Ru(C6H6)(chd) adsorbed on Ru(0001) precovered with 7.5 H per nm², 1.59 nm² cell, chd: 1,3-cyclohexadiene; rev-vdW-DF2; shortest C–Ru bond length between adsorbate and surface: 2.24 Å; d_max(Ru-C) within the adsorbate: 2.32 Å; longest C–C bond in the adsorbed species: 1.54 Å